DFT results

| compound | space group | system | method | remark | E$_{c}$ − ε(+/0) [eV] |
|---|---|---|---|---|---|
| wurtzite ZnO | P63mc | Si on O's site | r²SCAN with HSE06 band edges | further charges may be stable | 0.03 |
| 3C-SiC | - | silver interstitial (Ag$_{i}$) | DD-RSH-CAM | further charges may be stable | 0.04 |